First-principles data

[r²SCAN] SrZnO₂ in R3̄m, No. 166, at T = 300 K: wavenumber below which modes carry 50% of the heat in a polycrystal with 100 nm grains = 68 cm^-1, wavenumber below which modes carry 90% of the heat in a polycrystal with 100 nm grains = 156 cm^-1
[r2SCAN+rVV10 and r2SCAN] InGaTe3 in Cc: max. longitudinal piezo coefficient e = 0.24 C/m2, maximum d33 over all directions = 5.1 pC/N, largest shear component of the piezoelectric strain tensor = 12.2 pC/N, hydrostatic d coefficient magnitude = 2.1 pC/N, piezoelectric voltage constant g33 maximized over crystal orientation = 46.4 mV m/N, max. thickness-mode k² = 0.9 %
[r2SCAN + SOC] Ag2Ga2GeO6 in C2/m, holes: Seebeck coefficient at 900 K and a carrier concentration of 1e+18 cm⁻³ = 753 uV/K, Seebeck coefficient at 900 K and a carrier concentration of 1e+19 cm⁻³ = 558 uV/K, Seebeck coefficient at 900 K and a carrier concentration of 1e+20 cm⁻³ = 359 uV/K, Seebeck coefficient at 900 K and a carrier concentration of 1e+21 cm⁻³ = 163 uV/K
[r²SCAN] SrCa₂F₆ in I4/mmm, No. 139, at T = 300 K: a-axis lattice thermal conductivity = 6.4 W/(m K), lattice thermal conductivity κl in the b direction = 6.4 W/(m K), κph ∥ c = 4.2 W/(m K)
[r2SCAN+rVV10] SrCaSn₂Te₄ in P2/m, No. 10, at T = 300 K: κ_lat = 1.5 W/(m K), kL (no isotope scattering) = 1.5 W/(m K), lattice thermal conductivity κL for 100 nm grains = 1.2 W/(m K), thermal diffusivity due to phonons = 1.2 mm²/s, constant-volume volumetric heat capacity ρc_v = 1.21 MJ/(m³ K), heat-capacity-weighted mean anharmonic linewidth relative to frequency (%) = 5.0
[r²SCAN] green phase BaHo₂CuO₅, at T = 300 K: wavenumber below which modes carry 50% of the heat in a polycrystal with 100 nm grains = 60 cm^-1, wavenumber below which modes carry 90% of the heat in a polycrystal with 100 nm grains = 184 cm^-1
[r2SCAN + SOC] Ca₄PtO₆ in R3̄c, No. 167, electrons as charge carriers: Seebeck coefficient at 900 K and a carrier concentration of 1e+18 cm⁻³ = -840 uV/K, Seebeck coefficient at 900 K and a carrier concentration of 1e+19 cm⁻³ = -641 uV/K, Seebeck coefficient at 900 K and a carrier concentration of 1e+20 cm⁻³ = -443 uV/K, Seebeck coefficient at 900 K and a carrier concentration of 1e+21 cm⁻³ = -245 uV/K
[r²SCAN] chalcopyrite Ga₂AsP in I4̄2d, No. 122 (remark: signs depend on the cell's orientation): electronic EO coefficient r41^el = 2.36 pm/V, electronic EO coefficient r63^el = 2.35 pm/V